Task: estimate the transition-state theory with Eckart tunneling on ωB97M-V//ωB97X-D3(BJ) (ωB97X-V for some structures) result for the gas-phase oxidative addition Ru(cymene) + HF → RuH(cymene)F (cymene: p-cymene) (remark: this method missed its lab check on rates; needs a change of spin, so may be far slower; may be far slower at low pressure).
Answer: triplet-channel log_10(reaction probability per collision) at 100 °C and p → ∞ -7.2, triplet-channel log_10(reaction probability per collision) at 200 °C and p → ∞ -6.4, triplet-channel log_10(reaction probability per collision) at 300 °C and p → ∞ -5.9 and triplet-channel log_10(reaction probability per collision) at 400 °C and p → ∞ -5.5

Q: What does r²SCAN + T-matrix and Boltzmann transport give for P on Ga's site in ZnInGaO4 (R3m) (ordered model, charge +2, no free-carrier scattering, 1e20 defects/cm³, 300 K, relaxation-time approximation) (remark: this method missed its lab check on dopants that give free carriers; the defect's scattering is probably a little low; the real, disordered material conducts heat much less well)?
A: The mean free path below which phonons carry 50% of the heat is 190 nm.

Task: estimate the hybrid DFT (HSE06) result for a C interstitial defect in InP (q = +2) (remark: from a small supercell, whose images affect the defect strongly).
Answer: on-site spring constant k_min of carbon in the most compliant direction 1.9 eV/Å², on-site force constant of C along the intermediate principal axis 1.9 eV/Å² and C self-force constant along the stiffest principal axis 56.7 eV/Å²

Task: estimate the LAK on r²SCAN geometries result for an H atom (neighbours In at 1.92 Å (which has 5 O), In at 2.11 Å (5 O); nearest O at 2.65 and 2.67 Å) at an O vacancy holding one H (charge 0; as H on metal; the missing O was bonded to 4 In; nearest metals In at 2.4 Å, In at 2.5 Å, In at 2.5 Å, In at 2.5 Å and In at 2.6 Å) in am-In2O3 (remark: a learned potential made the glass; it may ionize in a larger cell; this form is never the stable one in HSE06).
Answer: spin-up minus spin-down s-electron count in the atomic PAW sphere 0.019 electrons

Task: estimate the HISS result for a Si dangling bond (backed by two N and one O) with the Si replaced by B, near the Si2N2O/Si(001) interface (in the amorphous Si2N2O, 3.4 Å away from interface 2) (remark: one site in one model; not checked against measurements).
Answer: passivation reaction energy (negative if exothermic) exchanging atoms with α-rhombohedral B and Si (Fermi level at mid-gap of Si) -0.19 eV

Q: What does DFT (r2SCAN) give for Zn_i at the 30° P-core Shockley partial in GaP (F-43m) (Burgers vector 1/6⟨112⟩, line along ⟨110⟩, glide plane (111), core structure: glide set, with its core atoms paired along the line, one defect per 15.4 Å of line) (remark: this method missed its lab check in Si)?
A: The segregation energy to the dislocation with EF at VBM + 0.29 eV, sign chosen so that positive means attraction is 1.49 eV and the segregation energy to the dislocation with EF at VBM + 1 eV, sign chosen so that positive means attraction is 2.81 eV.

Task: estimate the LAK on r²SCAN geometries result for a Ga atom (bonded to 5 O at 1.86 to 2.03 Å) in amorphous In-Ga oxide (In:Ga = 1:5) (defect-free, quenched sample 8) (remark: such values missed their lab check; a learned potential made the glass; the sign means little, as η is near 1).
Answer: quadrupole interaction constant C_Q of the ⁷¹Ga nucleus 11.6 MHz

Q: What does PBEsol on r²SCAN geometries give for Os diffusion via vacancies in ScAl (Pm-3m) (Al sublattice, paired with V_Al, rich limits at the elemental references or the onset of spontaneous vacancy formation, other compounds not considered) (remark: the same calculation in r2SCAN missed its lab check; diffusion in real samples may be far faster)?
A: The diffusion activation energy at the equilibrium vacancy concentration under Sc-rich conditions is 3.29 eV and the diffusion activation energy at the equilibrium vacancy concentration under Al-rich conditions is 4.23 eV.

Q: What does DFT (r2SCAN) give for germanium (space group Fd-3m) with a substitutional beryllium concentration of 1.4×10²¹ atoms/cm³ (3.12 at.%) (periodic charge-neutral doping, pristine r2SCAN lattice constants, SOC not included, using the L-valley conduction band edge) (remark: not checked against measurements; the band edge that is followed isn't the host's outermost in this method)?
A: The theoretical host bandgap before doping is 0.448 eV.

Task: estimate the LAK with a full core hole on r²SCAN geometries result for an O atom (neighbours In at 2.11 Å (which has 6 O), In at 2.14 Å (6 O), In at 2.18 Å (6 O), In at 2.43 Å (7 O), Zn at 2.49 Å (5 O)) in amorphous In-Ga-Zn oxide (In:Ga:Zn = 3:1:2) (defect-free, quenched sample 6, 1 eV broadening, energy scale calibrated to ZnO's measured peak) (remark: not checked against measurements; a learned potential made the glass).
Answer: O K-edge σ_abs at peak 1 of 3 1.02 Mb, O K-edge XAS intensity at the top of peak 2 of 3 (as a cross section) 0.87 Mb and peak absorption cross section σ_peak at the oxygen K edge (3rd peak out of 3) 0.42 Mb

Task: estimate the harmonic transition-state theory on RPBE//rev-vdW-DF2 result for the reaction CH3CH2I* → CH3CHI* + H* on Mo(110) precovered with 1.7 C6H6 per nm² (1.75 nm² cell) (remark: any barrier to entering the layer is left out; only an estimate, as no saddle converged; may be too fast, as any rise to the separated fragments isn't counted; a reactant or product has no intact minimum; further bonds break past the saddle).
Answer: log₁₀ of the reaction probability per gas-surface collision at 300 °C, without blocking by the layer -8.1

Q: What does DFT (r2SCAN) give for N on O's site in amorphous In-Ga-Zn oxide (In:Ga:Zn = 2:3:1) (at an O site originally bonded to Ga at 1.98 Å, In at 2.14 Å, In at 2.20 Å, In at 2.28 Å) (remark: a learned potential made the glass; not checked against measurements, and a related check on crystals missed; a single hole may be bound too weakly; one site in one model)?
A: The transition level ε(+1/0) measured down from the CBM is -0.25 eV and the transition level ε(+1/0) measured from the VBM is 1.60 eV.

Q: What does r²SCAN (VASP) give for Sn substituting for Au at the (111) coherent twin boundary in Au (Fm-3m) (remark: this method missed its lab check)?
A: The change in fault energy per 1% of sites, estimated for a dilute random solid solution is -1.5 mJ/m².

Task: estimate the r²SCAN+rVV10 result for the reaction Se-Se + H2S → Se-SH + H-Se of one molecule with one Se-Se bond in GeSe2 in non-crystalline form (at one 2.36 Å bond picked as typical, with the attacked Se bonded to 1 Ge and 1 Se, and the leaving Se to 1 Se and 1 Ge at an angle of 101° to the bond, with the molecule beside it, before it reacts) (remark: a learned potential made the glass).
Answer: internuclear distance r(Se–Se), attacked atom to leaving atom 2.35 Å, Se–S distance (attacked atom to the molecule's S) 4.05 Å, distance between the attacking molecule's sulfur and the transferring hydrogen 1.35 Å and Se···H distance (leaving atom to transferred atom) 4.89 Å

Q: What does hybrid DFT (HSE06) give for Se on Si's site next to interstitial Cl in diamond cubic Si (Fd-3m) (charge 0, spin 1/2, about Cs symmetry, nucleus: Si with 1 Cl at 2.06 Å and 3 Si at 2.32 to 2.33 Å, 4.76 Å from the atom with the most spin) (remark: probably depends on the cell's size; sensitive to the k-mesh; the isotropic part lacks core polarization)?
A: The ²⁹Si isotropic hyperfine coupling constant is -18.0 MHz and the b(²⁹Si) (A∥ = a + 2b) is -1.13 MHz.

Q: What does RPBE//rev-vdW-DF2 give for the reaction Mo(cyclo[CCHCHCHCH])* → Mo* + cyclo[CCHCHCHCH]* on Mo/Si-terminated tetragonal MoSi2(110) (remark: DFT didn't follow the whole path)?
A: The ETS − EIS, with the adsorbed reactant as initial state is 2.28 eV.

Task: estimate the LAK on r²SCAN geometries result for a Zn atom (bonded to 4 O; 3.17 Å from the defect) at interstitial H (charge -1; as H on metal; nearest metals In at 1.9 Å, In at 2.1 Å, Zn at 2.7 Å, Zn at 2.9 Å and In at 3.1 Å) in In-Ga-Zn oxide (amorphous, 5:1:6 metal atomic ratio) (remark: such values missed their lab check; a learned potential made the glass; usually not the lowest form at this charge).
Answer: ⁶⁷Zn quadrupole coupling constant (C_Q) 19.3 MHz

Task: estimate the hybrid DFT (HSE06) result for B on Al's site next to O on N's site in wurtzite AlN (P63mc) (charge 0, spin 1/2, about Cs symmetry, nucleus: Al with 4 N at 1.87 to 1.90 Å, 4.82 Å from the atom with the most spin, mean of 2 alike) (remark: the isotropic part lacks core polarization).
Answer: smallest-magnitude principal component of A(²⁷Al) 15.0 MHz, principal ²⁷Al hyperfine coupling of second-largest magnitude 15.0 MHz and largest-magnitude principal component of A(²⁷Al) 17.5 MHz

Task: estimate the DFT (r2SCAN) result for an O atom (bonded to 1 In, 1 Ga and 2 Zn; 3.27 Å from the defect) at interstitial H (charge -1; as a hydroxyl; nearest metals Zn at 2.3 Å, In at 2.6 Å, Ga at 2.8 Å, In at 2.9 Å and Zn at 3.0 Å) in In-Ga-Zn oxide (amorphous, 5:1:3 metal atomic ratio) (remark: not checked against measurements; a learned potential made the glass; it may ionize in a larger cell; metals trap two of the electrons, and in HSE06 such forms are almost never as stable as charge +1; without the cell's charged background, about 0.2 eV higher per unit of positive charge; with the core hole its sign may differ).
Answer: ΔEB(O 1s, initial state) with respect to the pristine-film O average 0.26 eV and initial-state O 1s core-level binding energy shift relative to the same atom in the defect-free structure 0.08 eV

Task: estimate the transition-state theory on HSE06-D3(BJ)//r²SCAN+rVV10 result for the etch step (*N)2(*NH)Ge(NH2) + HCl(g) → (*N)2(*NH)GeCl + NH3(g) (HCl replacing NH2; Ge in place of the reacting Si atom) on β-Si3N4(0001) with 6.0 NH2 and 6.0 NH per nm² (1.50 nm² cell) (remark: r2SCAN+rVV10 missed its lab check on barriers; a higher saddle may lie on the way; a proton is already shared or passed in the adsorbed state; the saddle covers only a later part of the step).
Answer: log10(k/s⁻¹) for barrier crossing from the adsorbed state at 25 °C -10.8, log10(k/s⁻¹) for barrier crossing from the adsorbed state at 250 °C -0.6 and log10(k/s⁻¹) for barrier crossing from the adsorbed state at 600 °C 4.9

Task: estimate the r²SCAN+rVV10 result for a capacitor stack at 0 V (film: wurtzite Al0.86Sc0.14N (0001), both electrodes: Co (0001)) (8 cation planes thick, ordered alloy with zigzag chains of the rarer cation, hcp Co strained to fit the film, abrupt single-domain model, at the interface that the polarization points toward) (remark: not checked against measurements; an electrode reconstructed).
Answer: distance between the film's outermost cation plane and the first electrode plane 2.40 Å, first-layer buckling of the electrode 0.36 Å, electrode Bader charge (half nearest the interface) -4.93 e/nm², mean magnetic moment in the electrode's first plane 1.73 μB, avg. Bader charge, outermost film N -2.31 e and max. height of film N above the film's terminating cation layer -0.54 Å

Q: What does r²SCAN-D4/SMD//B3LYP-D4 give for the cleavage of the Al–As bond by HF in water for the Al(OH)2(H2O)-AsH2 cluster model of AlAs (3 additional explicit H₂O, etchant at 1 mol L⁻¹, path starting with binding of the new group at the metal center) (remark: this method missed its lab check; includes the metal's uptake of water; the metal may hold too few waters)?
A: The ΔGPC relative to isolated reactants (T = 25 °C) is -118.6 kJ mol⁻¹.

Task: estimate the DFT (r2SCAN) result for an O atom (bonded to 3 Ga and 1 Zn; 2.83 Å from the defect) at an O vacancy holding one H (charge -1; as H on metal; the missing O was bonded to 1 In, 1 Ga and 1 Zn; nearest metals Zn at 2.2 Å, Ga at 2.2 Å, In at 2.5 Å, Ga at 2.8 Å and Zn at 3.1 Å) in amorphous In-Ga-Zn oxide (In:Ga:Zn = 1:4:1) (remark: not checked against measurements; a learned potential made the glass; it may ionize in a larger cell; metals trap two of the electrons, and in HSE06 such forms are almost never as stable as charge +1; without the cell's charged background, about 0.2 eV higher per unit of positive charge; with the core hole its sign may differ).
Answer: ΔEB(O 1s, initial state) with respect to the pristine-film O average -0.21 eV and initial-state O 1s core-level binding energy shift relative to the same atom in the defect-free structure -0.05 eV

Task: estimate the optB88-vdW//rev-vdW-DF2 result for the reaction MeCpH* → (MeCp)* + H* on Rh(100) (MeCpH: 1-methylcyclopentadiene) (remark: the same calculation in rev-vdW-DF2 missed its lab check).
Answer: ETS − EIS, with the adsorbed reactant as initial state 0.24 eV and transition-state energy relative to the gas-phase reactant -2.31 eV

Task: estimate the binary-encounter-Bethe (BEB) theory on G0W0 levels//ωB97X-D3(BJ) result for gaseous Te(NH2)2 (name: diamidotellurium) (remark: this method missed its lab check).
Answer: maximum total electron ionization cross section σ_max 11.3 Å²

Task: estimate the hybrid DFT (HSE06) result for substitutional Si on an Al site near the amorphous Al2O3/amorphous SiO2 interface (interface 2, depth 4.9 Å into a-Al2O3, 5 oxygen neighbors) (remark: one site in one model).
Answer: total spin magnetisation in charge state +2 1 μ_B, shortest bond length of the Si atom, to O, charge state +2 1.665 Å, IAO charge on the silicon atom (q = +2) 1.75 e and maximum on-site spin moment from Hirshfeld partitioning, on O, charge state +2 0.47 μ_B

Q: What does RPBE on rescaled r²SCAN geometries give for a free-standing 2.35 nm thick (112) film of Al3Hf (I4/mmm) (D022 structure, 10 atomic layers) (remark: not checked against measurements)?
A: The excess energy with respect to bulk at 0 K is 0.130 eV per atom and the excess energy per unit nominal surface area at 0 K is 1.40 J m-2.

Task: estimate the hybrid DFT (HSE06) result for Bi on As's site in zinc-blende InAs (F-43m) (neutral).
Answer: Bi self-force constant (same in all directions) 9.3 eV/Å²

Task: estimate the HISS result for a Hg-for-Ti substitution in rutile (TiO2) (M_tot = 0 μ_B at q = 0, M_tot = 1 μ_B at q = -1, metastable state at q = 0) (remark: one charge is never the lowest (negative U); depends on the cell's size; this method missed its lab check).
Answer: transition level ε(0/-1) measured from the VBM 1.18 eV and transition level ε(0/-1) measured down from the CBM 2.97 eV

Task: estimate the ωB97X-D3(BJ) result for the protolysis transition state (ReF6 + HN(CH3)2 → Re(N(CH3)2)F5 + HF, gas phase) (doublet PES).
Answer: magnitude of the imaginary vibrational frequency 372 cm⁻¹, sum of Hirshfeld charges on the atoms of the first reactant -0.20 e and sum of atomic spin populations over the first reactant 1.01

Q: What does r²SCAN+rVV10 give for an isolated Ti adatom at a close-packed step edge of Al(100) (remark: this method missed its lab check on metal adatoms; the adatom is metastable, as it's lower once it enters or rearranges the surface)?
A: The adatom binding energy at the foot of the step, relative to the free atom (negative if bound) is -3.947 eV.

Task: estimate the hybrid DFT (HSE06) result for a Ge-for-Si substitution adjacent to a Li interstitial defect in quartz (SiO2) (P3221) (charge 0, spin 1/2, about C1 symmetry, nucleus: O with 1 Si at 1.60 Å and 1 Ge at 1.78 Å, 1.78 Å from the atom with the most spin) (remark: this charge is never the stable one).
Answer: p-projected spin magnetization within the atom's PAW sphere 0.051 electrons